Formula	Symmetry	System	Method	Lowest optical-branch frequency at the BZ center (negative for an imaginary mode) [cm-1]
wurtzite cadmium sulfide	P6$_3$mc, no. 186	biaxially strained by +2% in the (0001) plane	CHGNet 0.3.0+D3(BJ) (machine-learned potential)	37.95